| crystal | symmetry | method | remark | formation energy referenced to the Pm phases of Ti₂Zr₂Se₇Te and Ti₂Mo₂Se₇Te [meV atom⁻¹] |
|---|---|---|---|---|
| MoZrTi₂Se₇Te | Pm | rev-vdW-DF2 | doubtful: the cell and its end members may not have kept one structure | 31.97 |